{"compound": "WRhPt3Ni", "space_group": "Cmcm", "method": "PET-OMat-S (machine-learned potential)", "G_VRH [GPa]": 80.76, "Hill Young's modulus EH [GPa]": 218.2, "νH": 0.351, "polycrystalline longitudinal sound velocity [km s⁻¹]": 4.475, "transverse wave speed cT in a polycrystalline solid [km s⁻¹]": 2.144, "elastic Debye temperature θD [K]": 293.3}
{"compound": "Fe15GaAl4", "space_group": "P4/mmm", "method": "PET-OMat-S (machine-learned potential)", "G_VRH [GPa]": 53.19, "Hill Young's modulus EH [GPa]": 140.0, "C11 [GPa]": 146.1, "C12 [GPa]": 117.2, "C13 [GPa]": 116.7, "C33 [GPa]": 147.2}
{"compound": "Co1 Fe7", "space_group": "P-6m2, no. 187", "method": "SevenNet-l3i5 (machine-learned potential)", "G_VRH [GPa]": 106.2, "Hill Young's modulus EH [GPa]": 276.4, "C11 [GPa]": 403.0, "C12 [GPa]": 230.0, "C13 [GPa]": 100.7, "C33 [GPa]": 429.2}
{"compound": "Ta4 W5", "space_group": "I4/mmm, no. 139", "method": "PET-OMat-S (machine-learned potential)", "G_VRH [GPa]": 80.90, "Hill Young's modulus EH [GPa]": 218.2, "C11 [GPa]": 355.4, "C12 [GPa]": 183.5, "C13 [GPa]": 179.2, "C33 [GPa]": 366.9}
{"compound": "Ta3Nb5N8", "space_group": "P-6m2", "method": "PET-OMAD-S (machine-learned potential)", "G_VRH [GPa]": 177.6, "Hill Young's modulus EH [GPa]": 445.6, "C11 [GPa]": 520.5, "C12 [GPa]": 201.1, "C13 [GPa]": 184.9, "C33 [GPa]": 539.5}
{"compound": "Cl2 I2 In2 Rb1 Tl1", "space_group": "P2/m, no. 10", "method": "DFT-HSE06", "G_VRH [GPa]": 5.64, "Hill Young's modulus EH [GPa]": 14.94, "highest Γ-point phonon frequency of the simulation cell [1/cm]": 96.74, "νH": 0.325, "polycrystalline longitudinal sound velocity [km s⁻¹]": 2.269, "transverse wave speed cT in a polycrystalline solid [km s⁻¹]": 1.156}
{"compound": "Mg2GeO4", "space_group": "R-3", "method": "rigid-ion Morse (force field)", "G_VRH [GPa]": 27.31, "Hill Young's modulus EH [GPa]": 75.38, "C11 [GPa]": 137.8, "C12 [GPa]": 92.06, "C13 [GPa]": 76.49, "C33 [GPa]": 181.7, "experiment": "Mg2GeO4 (spinel, Fd-3m): shear modulus 110 GPa (single crystal, 298 K)"}
{"compound": "Co2 Ni3 Pt4", "space_group": "C2/m, no. 12", "method": "EAM (force field)", "G_VRH [GPa]": 49.72, "Hill Young's modulus EH [GPa]": 137.7, "νH": 0.385, "polycrystalline longitudinal sound velocity [km s⁻¹]": 4.096, "transverse wave speed cT in a polycrystalline solid [km s⁻¹]": 1.770, "elastic Debye temperature θD [K]": 256.6}